Formula; Symmetry; System; Method; Remark; ¹⁷O CQ [MHz]; Voronoi spin population of the atom [electrons]
corundum (Al₂O₃); -; complex formed by a La-for-Al substitution and a C-for-Al substitution (La(Al)–C(Al)), charge +2, spin 1/2, about C1 symmetry, nucleus: O with 4 Al at 1.85 to 1.98 Å, 4.83 Å from the atom with the most spin; r2SCAN on HSE06 geometries; -; 2.05; 0.021
monoclinic HfO2; P21/c; La on Hf's site next to Si on Hf's site, charge 0, spin 1/2, about C1 symmetry, nucleus: O with 3 Hf at 2.05 to 2.12 Å, 2.68 Å from the atom with the most spin; r2SCAN on HSE06 geometries; a lower, rearranged state exists; -0.56; 0.023
monoclinic ZrO2; P21/c; Nb on Zr's site, charge -1, spin 1, about C1 symmetry, nucleus: O with 2 Zr at 2.01 to 2.09 Å and 1 Nb at 2.13 Å, 2.13 Å from the atom with the most spin; r2SCAN on HSE06 geometries; -; -1.34; 0.068